First-principles data

Q: What does BEEF-vdW on rescaled rev-vdW-DF2 geometries give for inward B transport at the spin-polarized, ferromagnetic Ni(111) surface (θ_B = 2.1 atoms/nm², lowest surface minimum → lowest subsurface minimum ≤ 2.15 Å deep) (remark: not checked against measurements)?
A: The overall activation energy (no ZPE) is 0.84 eV.

Task: estimate the r2SCAN meta-GGA result for Ge on Si's site next to a vacancy of O in α-quartz SiO2 (P3221) (net spin 0 μB at charge 0 and 1 μB at charge -1) (remark: the same atoms are lower as another defect; such values missed their lab check).
Answer: lattice relaxation energy in charge state 0, starting from the relaxed structure of charge state -1 1.91 eV, dimensionless Huang–Rhys coupling constant S for the defect relaxing in charge state 0 from its charge -1 geometry 80, effective phonon energy ħΩ in charge state 0, along the 0/-1 configuration coordinate 20 meV, effective phonon energy ħΩ in charge state -1, along the 0/-1 configuration coordinate 22 meV and emission FWHM at 0 K for hole capture in charge state -1 0.61 eV